First-principles data

## Pd5SnSe (space group P4/mmm), neutral Sn-on-Pd antisite (11-fold site), 28-atom cell
SG4 results
density of states N(E) averaged over approximately E_F ± 0.4 eV: 0.534 states/eV per atom

## AuCu₄Zn₄ (space group I4/mmm), silver dopant on a zinc site (Ag_Zn), 1 in 12
DFT-r2SCAN results
unit cell dimension a: 7.965 Å
lattice parameter c: 3.765 Å
avg. dopant–NN distance (12 neighbors): 2.700 Å
change in cell volume per atom: 1.204 %

## Hf2CoNi6 (space group C2/m), (001) surface, 17.8 Å film
BLYP results
density of states N(E) averaged over approximately E_F ± 0.2 eV: 1.064 states/eV per atom
spin polarisation near the Fermi level: -22.08 %
maximum site-projected spin moment: 0.748 Bohr magnetons

## Zr₃Co₄Ge₂Si₂ (space group Immm), neutral zirconium vacancy defect (Vac_Zr) (12-fold site), 33-atom cell
r2SCAN+rVV10 results
density of states N(E) averaged over approximately E_F ± 0.4 eV: 0.722 states/eV per atom

## BaMgAl2Si (space group Imm2)
DFT-HSE06 results
density of states N(E) averaged over approximately E_F ± 0.2 eV: 0.214 states/eV per atom

## InMnF₃ (space group P1̄), bismuth dopant on a manganese site (Bi_Mn), 1 in 6
DFT-r2SCAN results
remark: not the ground state; doubtful: the run may have ended in a false, metastable or unconverged electronic or spin state
total magnetic moment per cell: 26 Bohr magnetons

## Sn2GeS2Se4 (space group C2/m)
r2SCAN+D3(BJ) results
remark: doubtful
effective mass of electrons: 0.26 m_0

## (101̄0) Sc₃ZnAl₃Si₂ surface (space group P6̄2m), 17.4 Å film
HISS results
workfunction: 3.27 eV

## Cs2GeCl5Br (space group I4mm), (100) surface, 3.7 Å film
DFT-HSE06 results
VBM depth below vacuum: 7.31 eV

## Co4PtNi15 (space group P4/mmm)
DFT-PBEsol results
bulk elastic modulus: 233 GPa

## Pd₆Au₅Ag (space group P2/m)
PET-MAD-S 1.6 (machine-learned potential) results
remark: without LO-TO splitting
ω_max(Γ): 185 cm⁻¹

## (1 1 0) MnRh₅In₄ surface (space group P4/mmm), 4.5 Å film
DFT-r2SCAN results
workfunction: 4.51 eV